DFT results

With MS0, we obtain for I substituting for Se (site 2 of 2) in Pb2SeTe (space group P2/m) (1 in 6) (remark: doubtful: it includes the strain energy of another functional's geometry) a substitution energy E$_{sub}$ of 0.48 eV.

With LDA, we obtain for I substituting for Te (3-fold site) in rhombohedral Bi2Te3 (space group R-3m) (1 in 21) (remark: doubtful: it includes the strain energy of another functional's geometry) a substitution energy E$_{sub}$ of -0.46 eV.

With r²SCAN, we obtain for Cs substituting for Ba (CsBa) in Ba$_{2}$Sc$_{2}$O$_{5}$ (space group #55) (substituted fraction x = 1/8) a substitution energy E$_{sub}$ of 4.84 eV.

Calculations on Zn substituting for Ru (ZnRu) in RuB$_{2}$ (space group #59) (substituted fraction x = 1/8) with r²SCAN yield a substitution energy E$_{sub}$ of 3.27 eV.

With PET-MAD-S 1.6 (machine-learned potential), we obtain for Mo substituting for Zr (MoZr) (site 1 of 4) in ordered Zr$_{0.625}$Ti$_{0.375}$N (space group #35) (substituted fraction x = 1/10) a substitution energy E$_{sub}$ of 3.17 eV.

With HSE, we obtain for Rh substituting for Ga (site 2 of 2) in CaGa4O7 (space group C2/c) (1 in 8) (remark: doubtful: it includes the strain energy of another functional's geometry) a substitution energy E$_{sub}$ of 5.19 eV.

Calculations on Si substituting for Al (SiAl) in CoAl$_{2}$ (space group #123) (substituted fraction x = 1/16) with GGA-PBEsol yield a substitution energy E$_{sub}$ of 0.02 eV.

With HSE, we obtain for Si substituting for Se (SiSe) in stannite Cu$_{2}$CdSnSe$_{4}$ (substituted fraction x = 1/16) (remark: doubtful: it includes the strain energy of another functional's geometry) a substitution energy E$_{sub}$ of 3.24 eV.

With MS0, we obtain for I substituting for Te (ITe) (site 3 of 3) in MgZn$_{2}$Te$_{3}$ (space group #9) (substituted fraction x = 1/18) (remark: doubtful: it includes the strain energy of another functional's geometry) a substitution energy E$_{sub}$ of 1.59 eV.

Calculations on Pd substituting for Mg (PdMg) in CaIrO3-type MgSiO$_{3}$ (substituted fraction x = 1/12) with GGA-PBEsol yield a substitution energy E$_{sub}$ of 7.01 eV.

With PET-OMat-S (machine-learned potential), we obtain for Pb substituting for Ag (PbAg) (next to 5 Ag and 7 Al) in Ag$_{4}$Al$_{5}$ (space group #12) (substituted fraction x = 1/12) a substitution energy E$_{sub}$ of 1.20 eV.

With HSE, we obtain for Ga substituting for Al (GaAl) in Zr$_{3}$AlC$_{2}$ MAX phase (substituted fraction x = 1/6) a substitution energy E$_{sub}$ of -0.29 eV.

Calculations on Nb substituting for Co (NbCo) in CsCl-type CoSi (space group #221) (substituted fraction x = 1/16) with GGA-PBEsol (remark: doubtful) yield a substitution energy E$_{sub}$ of 1.06 eV.

Calculations on Ir substituting for Pt (IrPt) in Pt$_{2}$PdAl (space group #127) (substituted fraction x = 1/16) with BEEF-vdW (remark: doubtful: it includes the strain energy of another functional's geometry) yield a substitution energy E$_{sub}$ of 0.54 eV.

Calculations on Hg substituting for In (HgIn) in InBi (space group #187) (substituted fraction x = 1/18) with MACE-MPA-0 (machine-learned potential) yield a substitution energy E$_{sub}$ of 0.01 eV.

With optB88-vdW, we obtain for Bi substituting for vanadium (Bi$_{V}$) in A15 V$_{3}$Pt (substituted fraction x = 1/24) (remark: doubtful: it includes the strain energy of another functional's geometry) a substitution energy E$_{sub}$ of 2.38 eV.

Calculations on Sn substituting for vanadium (Sn$_{V}$) in TaVO$_{5}$ (space group #62) (substituted fraction x = 1/4) with r²SCAN (remark: doubtful) yield a substitution energy E$_{sub}$ of 6.43 eV.

With PET-OMat-S (machine-learned potential), we obtain for Mg substituting for In (MgIn) in Ag$_{4}$InBi (space group #216) (substituted fraction x = 1/4) a substitution energy E$_{sub}$ of -0.48 eV.

Calculations on Sn substituting for Ge (SnGe) in La$_{5}$Rh$_{2}$Ge (space group #69) (substituted fraction x = 1/4) with MACE-MPA-0 (machine-learned potential) yield a substitution energy E$_{sub}$ of -0.10 eV.

Calculations on Au substituting for Cd (AuCd) in ordered Cd$_{0.5}$Hg$_{0.5}$Te (space group #122) (substituted fraction x = 1/8) with HSE (remark: doubtful: it includes the strain energy of another functional's geometry) yield a substitution energy E$_{sub}$ of 1.67 eV.

With r2SCAN+SOC, we obtain for Sn substituting for Sb (SnSb) (site 4 of 7) in InGa$_{5}$AlSb$_{7}$ (space group #8) (substituted fraction x = 1/21) (remark: doubtful: it includes the strain energy of another functional's geometry) a substitution energy E$_{sub}$ of 0.60 eV.

Calculations on Re substituting for Ti (ReTi) in B11 TiAu (substituted fraction x = 1/16) with LDA (remark: doubtful: it includes the strain energy of another functional's geometry) yield a substitution energy E$_{sub}$ of 1.57 eV.

With GGA-PBEsol, we obtain for Sb substituting for Sn (SbSn) in Pb$_{4}$SnS$_{4}$Se (space group #5) (substituted fraction x = 1/5) (remark: doubtful: it relaxed to a cell whose proportions differ from the given one's by over 8%) a substitution energy E$_{sub}$ of 0.83 eV.

With SevenNet-0+D3(BJ) (machine-learned potential), we obtain for N substituting for O (next to 1 Ga and 1 Si) in Ca3Ga3Si2TaO14 (space group P321) (1 in 28) a substitution energy E$_{sub}$ of 4.87 eV.